DFT results

Pd₃SeS₅ (R3, no. 146), +1% (0001) biaxial strain; r2SCAN+D3(BJ); unit-cell parameter a: 6.271 angstrom; c lattice constant: 14.12 angstrom; density ρ: 5.784 g/cm³; average nearest-neighbor distance: 2.413 angstrom; minimum first-shell coordination distance d_min of Se: 2.497 angstrom; longest Se–X distance (X = first-shell neighbor): 2.497 angstrom
BaSr₃O₈ (Fmmm, no. 69); DFT (r2SCAN); V/N: 15.9 A^3/atom
C₅H₄N₂O₃S₂ (P-1, no. 2); HSE06+D3(BJ); average electron effective mass: 2.49 m0
Ba₂PbAsBi (Cmc2₁, no. 36); DFT (r2SCAN) (remark: doubtful: the gap is so narrow that the bands may be inverted); average electron effective mass: 1.00 m0
Ba3CaSn2O9 (P-3m1); MACE-MPA-0 (machine-learned potential); lowest optical phonon frequency at Γ (imaginary shown as negative): 19.94 cm^-1
HfTiCoIn (P4mm, no. 99), uniaxial [110] strain of -1%; SOGGA; magnetization M: 0.23 μ_B/atom
Ti₂SnP (P6₃/mmc, no. 194); DFT-PBEsol; DOS within ~0.2 eV of E_F: 0.793 states/eV per atom
TiAgGe2 (P4/nmm), on the lattice of HfAgGe2; WC; DOS within ~0.2 eV of E_F: 0.561 states/eV per atom
ε-elemental iron, parallel spin alignment; WC; magnetization M: 0.00 μ_B/atom [experiment: Fe (bcc α): saturation moment per atom = 2.2 μB]
ZrHfSnSe₆ (P3m1, no. 156); DFT (LDA); V/N: 23.8 A^3/atom
Zr₂AuIn₃ (R-3m, no. 166), at the lattice parameters of Zr₂AuAl₃; SOGGA11; R at 589 nm: 46.89 %; index of refraction at 589 nm: 3.033; imaginary part of the refractive index at 589 nm: 2.565; index of refraction at 193 nm: 1.352; imaginary part of the refractive index at 193 nm: 2.725
Ti₄Co₃IrP₄ (P-43m, no. 215); GW (G₀W₀@HSE06); calculated smallest direct gap: 1.612 eV; median photon energy of the optical transitions: 4.151 eV
LiNbO3-type zinc tin trioxide, uniaxial [1-100] strain of +2.4%; WC; calculated smallest direct gap: 1.265 eV [experiment: unstrained ZnSnO3 (R3c): band gap = 3.4 eV]
413 MAX phase Ti₄AlN₃; DFT (r2SCAN); unit-cell parameter a: 2.981 angstrom; c lattice constant: 23.39 angstrom; density ρ: 4.805 g/cm³; average nearest-neighbor distance: 2.179 angstrom; minimum first-shell coordination distance d_min of Al: 2.823 angstrom; longest Al–X distance (X = first-shell neighbor): 2.981 angstrom [experiment: a = 2.991, c = 23.4 Å (hexagonal), density = 4.7 g/cm³ (413 MAX phase)]
Ca₂SnSe₄ (Cmmm, no. 65); DFT (r2SCAN); unit-cell parameter a: 8.485 angstrom; length of lattice vector b: 11.81 angstrom; c lattice constant: 4.024 angstrom; density ρ: 4.239 g/cm³; average nearest-neighbor distance: 2.802 angstrom
PbSn₂Se₃ (Immm, no. 71), +0.75% (001) biaxial strain; optPBE-vdW; calculated bandgap: 0.00 eV
dicobalt boride (Co₂B) (Pnma, no. 62); SevenNet-l3i5 (machine-learned potential) (remark: doubtful: it relaxed to a cell whose proportions differ from the given one's by over 8%); lowest optical phonon frequency at Γ (imaginary shown as negative): 90.35 cm^-1
Si₂H₂Cl₄ (P2₁/c, no. 14), uniaxial [001] strain of +1.5%; LAK; calculated bandgap: 5.19 eV
NbCo₄Al₃ (I4/mmm, no. 139), +2% (001) biaxial strain; DFT (r2SCAN); magnetization M: 0.29 μ_B/atom
FeRu₃Al₁₂ (Amm2, no. 38), -0.75% (001) biaxial strain; hybrid DFT (HSE06); calculated bandgap: 0.39 eV
Cd₂Mg₆S₅Te₃ (P3m1, no. 156), +0.5% (0001) biaxial strain; DFT-PBEsol; directionally averaged hole effective mass (harmonic mean): 0.332 m0; energy relative to the unstrained structure: 0.288 meV per atom; direction-averaged in-plane stress σ_ip (positive for tension): 0.399 GPa
barium metastannate (BaSnO₃) (R-3, no. 148), at 15 GPa; hybrid DFT (HSE06); unit-cell parameter a: 5.550 angstrom; c lattice constant: 16.04 angstrom; density ρ: 7.079 g/cm³; average nearest-neighbor distance: 2.116 angstrom; minimum first-shell coordination distance d_min of Ba: 2.491 angstrom; longest Ba–X distance (X = first-shell neighbor): 2.677 angstrom [experiment: BaSnO3 (Pm-3m) at ambient pressure: density = 7.24 g/cm³]
Ca2Co2Cu (Immm); DFT-PBEsol; V/N: 17.7 A^3/atom
Pb7STe6 (R-3m); hybrid DFT (HSE06); calculated bandgap: 1.07 eV